Calculated properties

Task: estimate the MS2 result for a 2D slab of As2Sb2Br3Cl3I6 (remark: doubtful: it includes the strain energy of another functional's geometry).
Answer: ΔE_mix vs. isostructural 2D AsSbCl3I3 and 2D AsSbBr3I3 1.329 meV per atom